{"formula": "short-circuited Al/KNbO3/Al heterostructure (tetragonal P4mm film, all layers (001)-oriented)", "case": "16 cation planes thick, ending in NbO2 below and KO above, fcc Al strained to fit the film, abrupt single-domain model", "xc": "r2SCAN+rVV10", "remark": "not checked against measurements; an electrode reconstructed; carriers spilled into the film in r2SCAN+rVV10, so barriers and fields reflect a pinned band edge, not the interface", "voltage on the top electrode that makes both polarities equally stable (to first order) [V]": -0.05}
{"formula": "shorted MIM structure with TiC(001) plates and a (001)-oriented P4mm KNbO3 insulator", "case": "16 cation planes thick, ending in NbO2 below and KO above, rock-salt TiC strained to fit the film, abrupt single-domain model", "xc": "r2SCAN+rVV10", "remark": "not checked against measurements; the electrode is strained by up to 8.1%; carriers spilled into the film in r2SCAN+rVV10, so barriers and fields reflect a pinned band edge, not the interface", "voltage on the top electrode that makes both polarities equally stable (to first order) [V]": -0.03}